Benchmark for CaZn (Cmcm)

Density. Calculations give 3.35 g/cm³ with DFT (r2SCAN), 3.29 g/cm³ with DFT (PBE), 3.4 g/cm³ with r2SCAN+rVV10 and 3.47 g/cm³ with DFT (PBEsol). In the lab it is 3.23 g/cm³ (CrB type, X-ray density, X-ray diffraction).